First-principles data

When ThRuHg [#63] is calculated with r2SCAN, the absorptive part of the interband relative permittivity at 0.5 eV is 80, the absorptive part of the interband relative permittivity at 0.75 eV is 62, the absorptive part of the interband relative permittivity at 1 eV is 55, the absorptive part of the interband relative permittivity at 1.25 eV is 45, the absorptive part of the interband relative permittivity at 1.5 eV is 31 and the absorptive part of the interband relative permittivity at 2 eV is 19.
We ran r2SCAN+rVV10 on KThPt₂Sb₂ [#164] and found that its absorptive part of the interband relative permittivity at 0.5 eV is 14, its absorptive part of the interband relative permittivity at 0.75 eV is 7.2, its absorptive part of the interband relative permittivity at 1 eV is 21, its absorptive part of the interband relative permittivity at 1.25 eV is 16, its absorptive part of the interband relative permittivity at 1.5 eV is 11 and its absorptive part of the interband relative permittivity at 2 eV is 12.
We ran r2SCAN on La₄NiGa₃ [#25] and found that its absorptive part of the interband relative permittivity at 0.5 eV is 56, its absorptive part of the interband relative permittivity at 0.75 eV is 45, its absorptive part of the interband relative permittivity at 1 eV is 36, its absorptive part of the interband relative permittivity at 1.25 eV is 29, its absorptive part of the interband relative permittivity at 1.5 eV is 24 and its absorptive part of the interband relative permittivity at 2 eV is 23.
We ran r2SCAN on CaAuSi [#187] and found that its absorptive part of the interband relative permittivity at 0.5 eV is 0.57, its absorptive part of the interband relative permittivity at 0.75 eV is 0.73, its absorptive part of the interband relative permittivity at 1 eV is 10, its absorptive part of the interband relative permittivity at 1.25 eV is 25, its absorptive part of the interband relative permittivity at 1.5 eV is 23 and its absorptive part of the interband relative permittivity at 2 eV is 7.7.
We ran r2SCAN on Ti₃CrRh₂ [#65] and found that its absorptive part of the interband relative permittivity at 0.5 eV is 59, its absorptive part of the interband relative permittivity at 0.75 eV is 42, its absorptive part of the interband relative permittivity at 1 eV is 39, its absorptive part of the interband relative permittivity at 1.25 eV is 40, its absorptive part of the interband relative permittivity at 1.5 eV is 41 and its absorptive part of the interband relative permittivity at 2 eV is 37.
We ran r2SCAN on ScZrPd₄Ga₂ [#187] and found that its absorptive part of the interband relative permittivity at 3 eV is 14 and its absorptive part of the interband relative permittivity at 5 eV is 7.8.
When D023 Pd₃In is calculated with r2SCAN, the absorptive part of the interband relative permittivity at 3 eV is 10 and the absorptive part of the interband relative permittivity at 5 eV is 5.9.
We ran r2SCAN on NiIrZnGa [F-43m] and found that its absorptive part of the interband relative permittivity at 3 eV is 11 and its absorptive part of the interband relative permittivity at 5 eV is 5.9.
We ran r2SCAN on Sr3Pd8Bi [R3m] and found that its absorptive part of the interband relative permittivity at 0.5 eV is 58, its absorptive part of the interband relative permittivity at 0.75 eV is 39, its absorptive part of the interband relative permittivity at 1 eV is 30, its absorptive part of the interband relative permittivity at 1.25 eV is 22, its absorptive part of the interband relative permittivity at 1.5 eV is 25 and its absorptive part of the interband relative permittivity at 2 eV is 19.
We ran r2SCAN on La₂Pd₆Zn [#164] and found that its absorptive part of the interband relative permittivity at 3 eV is 14 and its absorptive part of the interband relative permittivity at 5 eV is 9.5.
We ran r2SCAN on NiIr₄ZnGa₂ [#123] and found that its absorptive part of the interband relative permittivity at 3 eV is 15 and its absorptive part of the interband relative permittivity at 5 eV is 6.7.
We ran r2SCAN on HfZrNiP [P21/m] and found that its absorptive part of the interband relative permittivity at 0.5 eV is 59, its absorptive part of the interband relative permittivity at 0.75 eV is 49, its absorptive part of the interband relative permittivity at 1 eV is 33, its absorptive part of the interband relative permittivity at 1.25 eV is 23, its absorptive part of the interband relative permittivity at 1.5 eV is 16 and its absorptive part of the interband relative permittivity at 2 eV is 14.
We ran r2SCAN on Au₅Zn₂ [#72] and found that its absorptive part of the interband relative permittivity at 3 eV is 6.9 and its absorptive part of the interband relative permittivity at 5 eV is 4.6.
When MnRh₂As [#71] is calculated with r2SCAN, the absorptive part of the interband relative permittivity at 0.5 eV is 24, the absorptive part of the interband relative permittivity at 0.75 eV is 27, the absorptive part of the interband relative permittivity at 1 eV is 29, the absorptive part of the interband relative permittivity at 1.25 eV is 22, the absorptive part of the interband relative permittivity at 1.5 eV is 20 and the absorptive part of the interband relative permittivity at 2 eV is 20.
We ran r2SCAN on Pt₂HfGe [#63] and found that its absorptive part of the interband relative permittivity at 3 eV is 16 and its absorptive part of the interband relative permittivity at 5 eV is 10.
When Ti2Co2CuAl5 [P4/mbm] is calculated with r2SCAN, the absorptive part of the interband relative permittivity at 0.5 eV is 57, the absorptive part of the interband relative permittivity at 0.75 eV is 44, the absorptive part of the interband relative permittivity at 1 eV is 42, the absorptive part of the interband relative permittivity at 1.25 eV is 50, the absorptive part of the interband relative permittivity at 1.5 eV is 38 and the absorptive part of the interband relative permittivity at 2 eV is 22.